Computed values

monoclinic HfO2 in P21/c, Ti on Hf's site next to interstitial N, charge 0, spin 1/2, about C1 symmetry, nucleus: Hf with 6 O at 2.03 to 2.25 Å and 1 N at 2.24 Å, 2.24 Å from the atom with the most spin by PBEsol on HSE06 geometries (remark: this charge is never the stable one) -> net unpaired spin inside the atomic Voronoi polyhedron 0.008 electrons
Hf₀.₅Zr₀.₅O₂ (polar orthorhombic Pca2₁) doped with Sr on 6.25% of the cation sublattice and charge-balanced by vacancies on 3.12% of O sites, (001) film at 0% biaxial strain, one quasi-random Hf15Zr15Sr2O62 cell, uniform polarization reversal with oxygen crossing the cation planes, through Pbcm by r2SCAN+rVV10 (remark: not checked against measurements) -> energy barrier for polarization reversal 133.1 meV per formula unit, energy difference between the reversed and initial states at fixed dopant positions 0.7 meV per formula unit, ferroelectric polarization P_s along c, half of the total reversal 2P_s 62.3 μC/cm²
the gas-phase reaction Fe(PF3)5 → Fe(PF3)4 + PF3 by a collision-limit estimate on r2SCAN-D4//PBE0-D3(BJ) (remark: not checked against measurements) -> log10 of an upper bound on the high-pressure rate constant in s⁻¹ at 200 °C 0.6
gaseous TiCl3(hfac), name: trichloro(hexafluoroacetylacetonato)titanium by binary-encounter-Bethe (BEB) theory on G0W0 levels//ωB97X-D3(BJ) (remark: not checked against measurements) -> k_ion (Maxwellian electrons, k_BT = 2 eV) 3.5e-16 m³/s, k_ion (Maxwellian electrons, k_BT = 3 eV) 3.6e-15 m³/s, k_ion (Maxwellian electrons, k_BT = 5 eV) 2.8e-14 m³/s, k_ion (Maxwellian electrons, k_BT = 10 eV) 1.7e-13 m³/s
luzonite-type AlGa₃As₄, Ge_As, an ordered alloy by HSE -> nearest-neighbour distance d_NN of Ge (neighbour: Ga), charge 0 2.42 Å, off-center displacement of Ge (charge state 0) 0.08 Å
H-terminated Ge(111) except at the reaction site, reaction F* + H* → HF(g) (recombinative desorption) at two neighbouring top atoms (Ge-F and Sn-H), 1.25 nm² cell by transition-state theory on RPBE//r2SCAN+rVV10 (remark: r2SCAN+rVV10 missed its lab check on barriers) -> lg(k/s⁻¹) at 300 °C 1.4, lg(k/s⁻¹) at 400 °C 3.2, lg(k/s⁻¹) at 500 °C 4.4
bond scission in Ta(CH₃)₂Cl₂* to give Ta(CH₃)Cl₂* and CH₃* on the N-terminated ε-TaN(101̄1) slab by r2SCAN+rVV10//rev-vdW-DF2 (remark: this method puts whole depositions too far uphill) -> reaction energy E_rxn, non-interacting separate adsorbates -0.65 eV
amorphous In-Ga-Zn oxide (In:Ga:Zn = 10:1:1), Zn atom (bonded to 4 O at 1.92 to 2.02 Å), defect-free, quenched sample 6 by HSE06 on r2SCAN geometries (remark: such values missed their lab check; a learned potential made the glass) -> ⁶⁷Zn quadrupole coupling C_Q (eQV_zz/h) -18.4 MHz
a single In adatom on bare wurtzite ZnO(10-10) by transition-state theory on PBEsol with r2SCAN+rVV10's prefactor (remark: the same calculation in r2SCAN+rVV10 missed its lab check on barriers) -> single-path hopping rate in the most favorable direction at 25 °C 3.7e+06 s⁻¹, single-path hopping rate in the most favorable direction at 100 °C 4.9e+07 s⁻¹, single-path hopping rate in the most favorable direction at 250 °C 9.5e+08 s⁻¹, single-path hopping rate in the most favorable direction at 400 °C 4.9e+09 s⁻¹
Cl interstitial near the amorphous SiO₂/amorphous InGaZnO₄ interface, 0.1 Å into the amorphous InGaZnO4 from interface 2, bonded to 1 O at charge +1, bonded to 1 In + 1 Si at charge -1, Fermi level at the VBM of amorphous InGaZnO4, against Cl2 molecules by HISS (remark: one site in one model; not checked against measurements) -> E_form(q = +1) -0.75 eV, E_form(q = 0) 1.73 eV, E_form(q = -1) 3.06 eV
α-quartz SiO2 in P3221, Al on Si's site next to interstitial Li, charge -1, spin 1/2, about C1 symmetry, nucleus: Al with 4 O at 1.70 to 1.76 Å and 1 Li at 2.56 Å, part of the defect, 5.06 Å from the atom with the most spin by PBEsol on HSE06 geometries (remark: this charge is never the stable one; the sign means little, as η is near 1) -> ²⁷Al C_Q 7.55 MHz
CH₃C(CH₃)N* → CH₃C(CH₂)N* + H* step on the (101) face of Al/Cu-terminated θ-CuAl₂ by harmonic transition-state theory on RPBE//rev-vdW-DF2 -> decadic logarithm of the forward rate coefficient in s⁻¹ at 200 °C 0.9, decadic logarithm of the forward rate coefficient in s⁻¹ at 300 °C 2.8, decadic logarithm of the forward rate coefficient in s⁻¹ at 400 °C 4.2, 300 °C reverse rate constant per site at unit coverages, log10(k/s⁻¹) 9.0
amorphous In-Ga-Zn oxide (In:Ga:Zn = 1:3:2), O atom (bonded to 2 Ga and 1 Zn at 1.84 to 2.01 Å), defect-free, quenched sample 6 by HSE06 on r2SCAN geometries (remark: such values missed their lab check; a learned potential made the glass) -> oxygen-17 quadrupolar coupling C_Q 5.72 MHz
Pd2Si in P-62m, Fe2P-type structure, in shear on (01-10) along [0001], other stresses relaxed by r²SCAN (remark: past the first instability in r2SCAN) -> deformation energy (10.5% strain in shear) 48.3 meV/atom, deformation energy (14% strain in shear) 82.8 meV/atom, deformation energy (15.8% strain in shear) 103.1 meV/atom, deformation energy (16.7% strain in shear) 114.3 meV/atom, deformation energy (17.5% strain in shear) 125.8 meV/atom, deformation energy (17.9% strain in shear) 127.4 meV/atom
interstitial C atom close to the interface between SiO₂ and 4H-SiC(112̄0), 0.7 Å into the 4H-SiC from interface 2, bonded to 1 C + 3 Si at charge +2, bonded to 1 C + 3 Si at charge -2, Fermi level at the VBM of 4H-SiC, against graphite by HISS (remark: one site in one model; not converged with the cell's size; its depth differs with its charge; not checked against measurements) -> E_form(q = +2) -0.28 eV
Al₀.₂₅Ga₀.₇₅N grown pseudomorphically on GaN(0001), N atom (bonded to 1 Al at 1.89 Å and 3 Ga at 1.95 to 1.96 Å; 3.3 Å from the defect's centre; 4.1 Å into the Al0.25Ga0.75N from the interface at the N face (000-1) of GaN) at an N vacancy (charge 0; spin moment 1 μB; 4.1 Å into the Al0.25Ga0.75N from the interface at the N face (000-1) of GaN) in a stack by PBEsol ΔSCF on HSE06 geometries (remark: atoms' shifts narrowly missed their lab check; one small model of the interface; the alloy is an ordered stand-in; includes this model's interface dipole) -> N 1s initial-state shift with respect to the average binding energy in the interior of the GaN without the defect -0.20 eV, screening part of ΔBE(N 1s) vs. avg. BE inside defect-free GaN -0.04 eV
near-interface V_O–H defect in the m-HfO₂(001)/a-SiO₂ stack, 5.9 Å into the monoclinic HfO2 from interface 1 by HISS (remark: one site in one model; includes a wider rearrangement of the stack; its depth differs with its charge; not checked against measurements) -> E_bind of H (isolated-atom reference, positive = stable against loss of the atom), same charge -1 with and without the atom 2.97 eV, binding energy (positive if bound) relative to a free H atom (Fermi level at the CBM of monoclinic HfO2) 2.84 eV
a-Ga-Zn-O (cation ratio Ga:Zn = 5:1), Ga atom (bonded to 4 O; 3.70 Å from the defect) at interstitial H (charge -1; as a hydroxyl; nearest metals Ga at 2.5 Å, Zn at 2.6 Å, Ga at 2.7 Å, Zn at 2.8 Å and Ga at 3.0 Å) by LAK on r2SCAN geometries (remark: such values missed their lab check; a learned potential made the glass; metals trap two of the electrons) -> ⁷¹Ga quadrupolar coupling constant C_Q -26.0 MHz
wurtzite indium nitride in P6₃mc, Ag_In by HSE -> nearest-neighbour distance d_NN of Ag (neighbour: N), charge +2 2.06 Å, off-center displacement of Ag (charge state +2) 0.87 Å, nearest-neighbour distance d_NN of Ag (neighbour: N), charge 0 2.22 Å, off-center displacement of Ag (charge state 0) 0.07 Å
V_N + F near the Al₂O₃/Al₀.₂₅Ga₀.₇₅N(0001) interface, 1.5 Å into the Al0.25Ga0.75N from interface 1, the Ga face, (0001), of Al0.25Ga0.75N against Al2O3 by r²SCAN (remark: one site in one model; the defect moves or rebonds away from this site; not checked against measurements) -> E_bind of F (isolated-atom reference, positive = stable against loss of the atom), same charge +2 with and without the atom 4.75 eV, E_bind of F (isolated-atom reference, positive = stable against loss of the atom), same charge +1 with and without the atom 3.59 eV, energy released on binding a free F atom with the Fermi level in the middle of the Al₀.₂₅Ga₀.₇₅N band gap 4.34 eV, binding energy with respect to free atomic fluorine for a Fermi level at the Al₀.₂₅Ga₀.₇₅N conduction-band edge (positive means favourable) 4.87 eV
amorphous Ga-Zn oxide (Ga:Zn = 1:5), O atom (bonded to 4 Zn; 2.89 Å from the defect) at an O vacancy holding two H (charge 0; as two H on metals; the missing O was bonded to 2 Ga and 1 Zn; nearest metals Ga at 1.8 Å, Zn at 2.0 Å, Ga at 2.8 Å, Zn at 3.2 Å and Zn at 3.3 Å) by HSE06 on r2SCAN geometries (remark: such values missed their lab check; a learned potential made the glass; includes a lasting rearrangement of the glass; the sign means little, as η is near 1) -> oxygen-17 quadrupolar coupling C_Q 1.11 MHz
disilicon dinitride oxide in Cmc2₁, B_Si–Al_Si center, charge +1, spin 3/2, about C1 symmetry, nucleus: B with 1 O at 1.43 Å and 3 N at 1.54 to 1.66 Å, part of the defect, 1.59 Å from the atom with the most spin by HSE (remark: in a test radical the isotropic part was over 25% off the all-electron value) -> smallest-magnitude principal value of the ¹¹B hyperfine tensor -10.2 MHz, middle ¹¹B hyperfine tensor eigenvalue (ordered by magnitude) -11.5 MHz, largest-magnitude principal value of the ¹¹B hyperfine tensor -12.6 MHz, core spin-polarisation contribution to the ¹¹B Fermi contact term 1.22 MHz
β-Si₃N₄(0001) with 6.0 NH₂/nm² and 6.0 NH/nm², band of the N-H stretch of hydrogen-bonded NH2 bonded to Hf and Si (one mode per cell) at the reacting site before the step N-H* + N-HfCl3* → (N)2HfCl2* + HCl (earlier: HfCl4 binds at N-H and loses Cl as HCl), 1.5 nm² cell by rev-vdW-DF2 (remark: such values missed their lab check in r2SCAN+rVV10) -> band position (harmonic approximation) 3208 1/cm
indium gallium zinc oxide in R3m, Ag_Zn, ordered model, charge +1, no free-carrier scattering, averaged over directions by PBEsol (partly with r2SCAN force constants) + T-matrix and Boltzmann transport (remark: the same calculation in r2SCAN missed its lab check on dopants that give free carriers; the defect's scattering is probably a little low; the real, disordered material conducts heat much less well) -> defect concentration for a 10% reduction in lattice thermal conductivity at 300 K 2.6e+19 cm⁻³, defect concentration for a 50% reduction in lattice thermal conductivity at 300 K 7.4e+20 cm⁻³
Hf₂Si₂O₅N₂ glass, reaction Hf-N + HCl → Hf-Cl + H-N of one molecule with one Hf-N bond, at one 2.01 Å bond picked for a low transition state, with the attacked Hf bonded to 3 O and 2 N, and the leaving N to 4 Hf at angles of 96°, 103° and 151° to the bond by r2SCAN on r2SCAN+rVV10 geometries (remark: the same calculation in r2SCAN+rVV10 missed its lab check on reaction energies; a learned potential made the glass; other bonds change too; the search is unsure in glasses with a metal; the molecule falls apart with no barrier; the attacked bond doesn't fully break) -> ΔE_r with respect to the isolated gas molecule and the empty glass host (exothermic if < 0) -0.86 eV
α-quartz GeO2 in P3121, F on O's site next to Si on Ge's site, charge 0, spin 1/2, about C1 symmetry, nucleus: O with 1 Si at 1.62 Å and 1 Ge at 1.75 Å, 3.49 Å from the atom with the most spin by PBEsol on HSE06 geometries (remark: this charge is never the stable one) -> isotropic ¹⁷O hyperfine constant A_iso -9.58 MHz, uniaxial hyperfine constant b of the oxygen-17 nucleus (A∥ = a + 2b) -0.43 MHz, ¹⁷O quadrupole coupling constant -6.53 MHz, net unpaired spin inside the atomic Voronoi polyhedron 0.009 electrons
amorphous In-Zn oxide (In:Zn = 1:1), O atom (bonded to 4 Zn; 3.41 Å from the defect) at interstitial H (charge +1; as a hydroxyl; nearest metals Zn at 2.3 Å, Zn at 2.3 Å, Zn at 2.6 Å, Zn at 2.9 Å and In at 3.0 Å) by r²SCAN (remark: such values missed their lab check; a learned potential made the glass) -> oxygen-17 quadrupolar coupling C_Q 1.92 MHz, η_Q 0.80
single adatom of Cu on the Rh(111) substrate capped with one pseudomorphic Co layer by GGA-PBEsol (remark: the same calculation in r2SCAN+rVV10 missed its lab check on metal adatoms; the added element's arrangement is assumed) -> adsorption energy relative to the free atom (negative = bound) -3.574 eV
Mo(110)-(2×1)-O (θ = 1/2, 3-fold hollow sites), N atom (in C8H21N2Si; bonded to H, C and Si) of reacted SiH2(NHtBu)2 (split into C8H21N2Si (on O) and H (on Mo)), coverage 0.55 per nm² by PBEsol ΔSCF on r2SCAN+rVV10 geometries (remark: not checked against measurements; other products may be lower) -> core-level N 1s binding-energy shift (relative to N bonded to H, C and Si in gaseous SiH2(NHtBu)2, after adding the adsorbate-free surface's work function) 0.06 eV
diamond cubic silicon in Fd3̄m, Zn_Si–As_Si center, net spin 1 μB at charge 0 and 0 μB at charge -1 by HISS (remark: such barriers missed their lab check, and real ones can be far lower) -> Marcus barrier for electron capture in charge state 0 0.80 eV, Marcus hole-capture barrier, q = -1 0.11 eV
TiSi2 in Cmcm, Fe on Ti's site, rich limits set by the pure elements or spontaneous vacancies, ignoring other compounds by RPBE on r2SCAN geometries (remark: not checked against measurements) -> solution energy of Fe under Ti-rich conditions, relative to bulk Fe 2.15 eV, solution energy of Fe under Si-rich conditions, relative to bulk Fe 0.78 eV
a-In-Ga-O (cation ratio In:Ga = 1:1), In atom (bonded to 5 O; 2.66 Å from the defect) at interstitial H (charge +1; as a hydroxyl; nearest metals Ga at 2.4 Å, In at 2.6 Å, In at 2.6 Å, In at 2.7 Å and In at 2.9 Å) by LAK on r2SCAN geometries (remark: such values missed their lab check, which had only other elements; a learned potential made the glass) -> ¹¹⁵In C_Q -202 MHz